Calculated properties

Within r2SCAN meta-GGA, PtRhZn2 (Fm-3m) is found to have a rhodium 4d density of states at the Fermi energy per eV per rhodium atom of 0.61, a platinum 5d density of states at the Fermi energy per eV per platinum atom of 0.26 and a zinc 3d density of states at the Fermi energy per eV per zinc atom of 0.010. NiPd3 (I4/mmm) was studied in r2SCAN meta-GGA, where its unscreened Drude plasma energy equals 5.66 eV, its lowest principal unscreened plasma frequency equals 5.41 eV, its lowest plasmon excitation energy equals 7.82 eV, its plasmonic quality factor −ε1/ε2 at 633 nm equals 0.96, its solar absorptance of an opaque sample equals 25 % and its VLT (10 nm film) equals 24 %. C2GeInNb4 (P-6m2) was studied in r2SCAN meta-GGA, where its calculated band gap equals 0.00 eV. Within r2SCAN meta-GGA, cupric phosphate (P-1) is found to have a stiffness matrix element C45 of -9.5 GPa, a stiffness matrix element C46 of 8.4 GPa and a stiffness matrix element C56 of -14.4 GPa.